Calculated properties

With HSE06 on r²SCAN+rVV10 geometries, we obtain for cubic rocksalt (B1) AlN with gallium and lanthanum substituting 12.5% and 12.5% of the cations, respectively (stress-free, Al36Ga6La6N48 SQS supercell, one configuration) (remark: not checked against measurements) a ΔE_v relative to wurtzite (anion alignment) of 0.17 eV and a lowest unoccupied level relative to that of the wurtzite phase, aligned at the anions of -0.35 eV.

With transition-state theory on r²SCAN+rVV10 with PBEsol's prefactor, we obtain for a single magnesium adatom at an A-type step, with its square microfacet, on Pd(111) (remark: this method missed its lab check on barriers; the slab's magnetism may be an artefact; the prefactor is assumed, and may be tenfold off) a step-edge exchange rate per path for adatom descent at 25 °C of 37000 s⁻¹, a step-edge exchange rate per path for adatom descent at 100 °C of 1.4e+06 s⁻¹, a step-edge exchange rate per path for adatom descent at 250 °C of 9.2e+07 s⁻¹ and a step-edge exchange rate per path for adatom descent at 400 °C of 9.3e+08 s⁻¹.

With harmonic transition-state theory on RPBE//rev-vdW-DF2, we obtain for the reaction Co(CH2CHCH2)(CO)3* → Co(CH2CHCH)(CO)3* + H* on Co/Si-terminated CoSi(100) precovered with 2.6 CH2CHCH2 per nm² (1.56 nm² cell) (remark: any barrier to entering the layer is left out; may be too fast, as any rise to the separated fragments isn't counted) a log10(s_r) at 300 °C, with s_r the reactive sticking coefficient without blocking by the layer of -19.3.

Calculations on the Si(GeH3)(OH)2-GeH3 + HO2⁻ reaction in aqueous solution (Si–Ge bond oxidation, SiGe cluster model) (6 extra explicit H2O, [etchant] = 1 M, multistep oxidation pathway) with PBE0-D3(BJ)/SMD//B3LYP-D4 (remark: this method missed its lab check; ωB97M-V's barriers for Ge and SiGe are far above those from measured etch rates) yield a Gibbs free energy barrier at 25 °C (largest rise from the reactants or any preceding minimum) of 47.5 kJ mol⁻¹ and a log10 of the per-bond transition state theory rate in s⁻¹ at 25 °C in 1 M etchant of 4.5.

Calculations on an ordered alloy with niobium at a site fraction x = 1/16 on the tungsten sublattice of W (space group Im-3m) (neutral W15Nb supercell, space group Pm-3m, uniaxial tension along [100], transverse stresses relaxed) with DFT-r2SCAN yield a ΔV/V_0 at 1% tensile strain of 0.5 %, a ΔV/V_0 at 2.5% tensile strain of 1.2 %, a ΔV/V_0 at 5% tensile strain of 2.3 %, a ΔV/V_0 at 7.5% tensile strain of 3.3 %, a ΔV/V_0 at 10% tensile strain of 4.2 % and a ΔV/V_0 at 12.5% tensile strain of 4.9 %.

Calculations on an In atom (bonded to 6 O; 3.01 Å from the defect) at interstitial H (charge +1; as a hydroxyl; nearest metals Zn at 2.3 Å, Zn at 2.4 Å, Zn at 2.5 Å, Ga at 2.6 Å and In at 2.9 Å) in amorphous InGaZnO4 (cooled at 3 K/ps) with DFT-r2SCAN (remark: such values missed their lab check, which had only other elements; a learned potential made the glass; includes a lasting rearrangement of the glass) yield a ¹¹⁵In quadrupolar coupling constant C_Q of 179 MHz and an EFG tensor asymmetry of 0.74.

Calculations on the etch step (*Si)3Si(CH3) + HCl(g) → (*Si)3SiCl + CH4(g) (HCl replacing CH3) on CH3-functionalized silicon (111) with a single Si-CH3 bond at each outermost atom (in-plane cell area of 1.15 nm²) with r²SCAN+rVV10 (remark: its k-points omit Γ, so the gap may be too wide) yield an E_LUMO of the reacted slab (E_vac = 0, any gas product removed) of -2.99 eV.

Calculations on a F_i center in Al4Sb3As (space group P-43m) (ordered structure, atoms exchanged with the bulk elements) with DFT-HSE06 (remark: a lower state may be missing; not checked against measurements) yield an E_form (E_F at midgap) of -3.13 eV, an equilibrium charge state for a mid-gap Fermi level of -1 e, a formation energy at the VBM for charge state +1 of -2.80 eV and a formation energy at the VBM for charge state -1 of -2.42 eV.

With HSE06 on r²SCAN geometries, we obtain for Zn2SnO4 (P4122) with H on 3.12% of the O sites (1.5×10²¹ cm⁻³) (periodic array of neutral dopants, site beside 3 Zn and 1 Sn, at the undoped r2SCAN lattice, site symmetry 1, no spin-orbit coupling) (remark: not checked against measurements) an rms electron–impurity matrix element times supercell volume at momentum transfer 0.81 Å⁻¹, 1.69 eV from the band edge of 180 eV Å³.

With optB88-vdW on rev-vdW-DF2 geometries, we obtain for an ordered monolayer of the carboxylic acid C12H25NO2 (R-COOH → RCOO* + ½ H2, R = 11-aminoundecyl) on pristine Rh(111) (areal density 5.36 nm⁻², 1-molecule supercell) (remark: this kind of calculation missed its lab check; such changes were mostly too negative; noisy by about 0.05 eV) a ΔWF upon coating of -2.10 eV.

Calculations on diffusion of the pair of substitutional Cl and a vacancy on Ru sites along the Σ5 (310)[001] symmetric tilt grain boundary in CsCl-type RuAl with RPBE (remark: not checked against measurements; a path might leave an antisite behind) yield an excess migration barrier over bulk for the easiest direction of -0.75 eV and a migration barrier in the easiest direction minus the bulk's, plus the segregation energy of -3.06 eV.

Calculations on the Zr_Hf–N_O pair in ferroelectric orthorhombic HfO2 (charge 0, spin 1/2, on the O site with 3 Hf at a mean 2.10 Å, about C1 symmetry, nucleus: Zr with 6 O at 2.04 to 2.24 Å and 1 N at 2.19 Å, part of the defect, 2.19 Å from the atom with the most spin) with DFT-HSE06 (remark: the electron may be partly the host's own; the isotropic part lacks core polarization) yield a ⁹¹Zr dipolar hyperfine term T (A∥ = a_iso + 2T) of -0.77 MHz.

With binary-encounter-Bethe (BEB) theory on G0W0 levels//ωB97X-D3(BJ), we obtain for gaseous Nb(NEt2)2 (name: bis(diethylamido)niobium) (remark: not checked against measurements) a total electron-impact ionization cross section at 50 eV of 35.6 Å², a total electron-impact ionization cross section at 70 eV of 36.9 Å², a total electron-impact ionization cross section at 100 eV of 35.4 Å², a total electron-impact ionization cross section at 200 eV of 27.6 Å², a total electron-impact ionization cross section at 500 eV of 16.0 Å² and a total electron-impact ionization cross section at 1000 eV of 9.65 Å².

Calculations on a Zn atom (bonded to 4 O; 3.62 Å from the defect) at an O vacancy holding one H (charge -1; as H on metal; the missing O was bonded to 3 In and 2 Zn; nearest metals In at 1.8 Å, Zn at 2.1 Å, In at 2.3 Å, In at 2.8 Å and Zn at 2.9 Å) in amorphous In-Zn oxide (In:Zn = 1:2) with DFT-r2SCAN (remark: not checked against measurements; a learned potential made the glass; it may ionize in a larger cell; metals trap two of the electrons, and in HSE06 such forms are almost never as stable as charge +1; without the cell's charged background, about 0.2 eV higher per unit of positive charge; with the core hole its sign may differ) yield an initial-state Zn 1s binding energy relative to the average for zinc in the defect-free film of 0.40 eV and an initial-state contribution to the Zn 1s binding energy shift, referenced to the same atom with no defect present of 0.34 eV.

With r²SCAN+rVV10, we obtain for a shorted capacitor of polar (Pca21) Hf0.5Zr0.5O2 (001) between Ti-ended TiN(111) electrodes (8 cation planes thick, ordered alloy, rock-salt TiN strained to fit the film, abrupt single-domain model, polarization counted from cubic fluorite, with W in place of the metal of the electrode's first plane at its top interface, polarized toward the top interface, at the interface that the polarization points toward) (remark: not checked against measurements) an O(film)–W(electrode) contacts per unit interface area of 7.6 per nm², a length of the shortest contact between oxygen in the film and tungsten in the electrode of 2.00 angstrom, an avg. contact length, film O to electrode W of 2.03 angstrom, a Zr(film)–W(electrode) contacts per unit interface area of 13.9 per nm², a length of the shortest contact between zirconium in the film and tungsten in the electrode of 2.84 angstrom and an avg. contact length, film Zr to electrode W of 3.27 angstrom.

With r²SCAN ΔSCF on r²SCAN+rVV10 geometries, we obtain for a Hf atom (bonded to 4 Cl, and to 2 N of the surface) of intact adsorbed HfCl4 on pristine GaN(10-10) (surface coverage 1.01 nm⁻²) (remark: not checked against measurements; less sure for a transition metal in a compound) a Hf 4f7/2 initial-state shift vs. Hf bound to 4 Cl in HfCl4(g) of -0.11 eV.